Computed values

When a 2D slab of Al2SeS (-2% biaxial strain in its plane) is calculated with HSE06@PBE (remark: doubtful), the E_vac − E_CBM is 3.71 eV.

We ran DFT-r2SCAN on a 2D slab of SnZnSe2 (remark: doubtful) and found that its E_vac − E_CBM is 3.73 eV.

When a 2D slab of Ge2Sc2S5 is calculated with DFT-PBEsol, the E_vac − E_CBM is 5.08 eV.

We ran PBE0@PBE on a sheet of WMoSe4 (on the lattice of WMoS4) and found that its E_vac − E_CBM is 3.07 eV.

We ran HSE06@PBE on a 2D slab of zirconium diiodide and found that its E_vac − E_CBM is 3.35 eV.

When a 2D slab of BiSbTe3 is calculated with DFT-PBE, the E_vac − E_CBM is 4.45 eV.

We ran DFT-PBE on a 2D slab of tungsten disulfide and found that its E_vac − E_CBM is 3.89 eV.

We ran DFT-PBEsol on a sheet of Sb2Se3 and found that its E_vac − E_CBM is 4.93 eV.

We ran HSE06+D3(BJ) on a 2D slab of GeSnSe4 and found that its E_vac − E_CBM is 5.32 eV.

We ran revPBE on a 2D slab of BiAsSe2Te and found that its E_vac − E_CBM is 4.46 eV.

We ran DFT-PBEsol on a 2D slab of MoSSe (+2% biaxial strain in its plane) and found that its E_vac − E_CBM is 4.28 eV.

When a 2D slab of ZrSeTe is calculated with DFT (LDA) (remark: doubtful), the E_vac − E_CBM is 5.57 eV.

We ran rSCAN on a sheet of WO2 and found that its E_vac − E_CBM is 5.07 eV.

When a sheet of CaZnBr4 is calculated with DFT-PBE, the E_vac − E_CBM is 3.84 eV.

We ran DFT-PBEsol on a sheet of MoTe4Br (+1% uniaxial strain in its plane, at right angles to a shortest lattice vector) and found that its E_vac − E_CBM is 4.02 eV.

We ran r2SCAN+rVV10 on a 2D slab of W2Se3Te (+1% biaxial strain in its plane) (remark: doubtful) and found that its E_vac − E_CBM is 4.05 eV.

When a 2D slab of Hf2SnS3Se3 (+3% biaxial strain in its plane) is calculated with DFT-r2SCAN, the E_vac − E_CBM is 5.60 eV.

We ran rVV10 on a 2D slab of WMoO6 (+2% biaxial strain in its plane) (remark: doubtful) and found that its E_vac − E_CBM is 7.38 eV.

We ran DFT-PBEsol on a 2D slab of Sn2ZrPtS4Se4 (+3% uniaxial strain in its plane, at right angles to a shortest lattice vector, other dimensions held) and found that its E_vac − E_CBM is 5.39 eV.

When a 2D slab of ScTeCl (+3.6% uniaxial strain in its plane, at right angles to a shortest lattice vector, other dimensions held) is calculated with DFT-HSE06, the E_vac − E_CBM is 4.46 eV.

We ran DFT-PBE on a 2D slab of aluminum chloride and found that its E_vac − E_CBM is 2.49 eV.

We ran HSEsol on a sheet of InGaTe2 (remark: doubtful) and found that its E_vac − E_CBM is 3.78 eV.

When a 2D slab of HfSn2S5Se (+1.5% biaxial strain in its plane) is calculated with optB88-vdW (remark: doubtful), the E_vac − E_CBM is 6.08 eV.

We ran RPBE on a sheet of GeSe (+3% biaxial strain in its plane) and found that its E_vac − E_CBM is 3.37 eV.